DFT results

Ru₃NbTaLa (I4/mmm) by HSE06 hybrid DFT (remark: doubtful: the cell and its end members may not have kept one structure) => energy of mixing from LaNb2Ru3 and LaTa2Ru3 in the P4/mmm structure 0.228 meV/atom
Ru₆NbTa₃La₂ (I4mm) by r2SCAN meta-GGA (remark: doubtful: the cell and its end members may not have kept one structure) => energy of mixing from LaNb2Ru3 and LaTa2Ru3 in the P4/mmm structure -1.807 meV/atom